First-principles data

- magnesium carbodiimide (I-42d, no. 122): r2SCAN E_f -0.18 eV/atom; vs measured: MgCN2 (R-3m): formation enthalpy -60.3 kcal/mol (298 K)
- Zn3TiO5 (Pca21): r2SCAN E_f -2.15 eV/atom
- Sb2TeO8 (P21/c, no. 14), spin polarisation off: r2SCAN E_f -1.24 eV/atom
- AgRuTaO5 (Imma, no. 74): r2SCAN E_f -1.72 eV/atom
- MnCoGe2 (P21/m, no. 11): r2SCAN E_f -0.08 eV/atom
- GaRuO4 (P-421m, no. 113): r2SCAN E_f -1.47 eV/atom
- InGeO (R-3m, no. 166): r2SCAN E_f -0.77 eV/atom
- Cs5Rb19Te12 (P-62m, no. 189): PBEsol E_f -0.95 eV/atom
- NiFe2Cl6 (P21, no. 4): r2SCAN+U+rVV10 E_f -1.16 eV/atom
- CsFe2P4 (Fddd, no. 70): r2SCAN E_f -0.17 eV/atom
- GaNbMoO7 (P1, no. 1): r2SCAN+rVV10 E_f -2.38 eV/atom
- Zr3Se5 (Fddd, no. 70): r2SCAN+rVV10 E_f -1.58 eV/atom
- VPdCuP2 (C2/m, no. 12): r2SCAN+rVV10 E_f -0.48 eV/atom
- Mn3Fe2Al3 (P63/mcm, no. 193): r2SCAN E_f -0.19 eV/atom
- Ag2ZnRuO4 (P2/c, no. 13): r2SCAN E_f -0.90 eV/atom
- Lu2MoO5 (C2/m, no. 12): r2SCAN E_f -3.18 eV/atom
- LaScHfO5 (Fdd2, no. 43): r2SCAN E_f -3.81 eV/atom
- FeCo7 (P-6m2, no. 187): r2SCAN E_f 0.05 eV/atom
- Ta2RhZn (P4/mmm, no. 123): r2SCAN E_f -0.35 eV/atom
- CuFeScIrO5 (P3m1, no. 156): r2SCAN E_f -1.76 eV/atom
- Fe2ZrS7 (Pmn21, no. 31): r2SCAN+rVV10 E_f -0.74 eV/atom
- MgMnScO4 (P2/m, no. 10): r2SCAN+U E_f -2.96 eV/atom
- Zn2GaSbN4 (Pmn21): r2SCAN+rVV10 E_f -0.21 eV/atom
- Fe2Ga3 (P-3m1, no. 164): r2SCAN E_f -0.10 eV/atom
- AgPt2S3 (P42/mmc): r2SCAN E_f -0.33 eV/atom
- FeNi3Ge4 (R3, no. 146): r2SCAN E_f -0.05 eV/atom
- Nb4C3N (P63/mmc, no. 194): r2SCAN E_f -0.80 eV/atom
- CuHfF2 (P2/c, no. 13), spin polarisation off: r2SCAN E_f -2.54 eV/atom
- BiMnTeO6 (P21/c): r2SCAN+U E_f -1.53 eV/atom
- ScGeNbO6 (Pbca): r2SCAN E_f -2.82 eV/atom
- La6Cr6O17 (C2, no. 5): r2SCAN+U E_f -3.12 eV/atom
- Ru2SO6 (P212121, no. 19): r2SCAN+rVV10 E_f -1.16 eV/atom